First-principles data

Crystal	System	Theory	Remark	0 K dissociation energy [eV]
the gas-phase dissociation SeMe(NEt2)⁺ → SeMe + NEt2⁺ (rearranged)	-	ωB97M-V//ωB97X-D3(BJ)	not checked against measurements; the ion is at best metastable	-0.10
gas-phase dissociation PtCl2(cod)⁺ → PtCl2 + cod⁺	cod: 1,5-cyclooctadiene	ωB97M-V//ωB97X-D3(BJ)	not checked against measurements	3.02
gas-phase dissociation CrO2Et2⁺ (rearranged) → Cr(O)Et2⁺ (rearranged) + O	-	ωB97M-V//ωB97X-D3(BJ)	not checked against measurements; unsure, as CCSD(T) disagrees; the double hybrid and the other functionals disagree	4.49
gas-phase dissociation SiCpH2⁻ → SiH2⁻ + Cp	-	ωB97M-V//ωB97X-D3(BJ)	not checked against measurements	2.59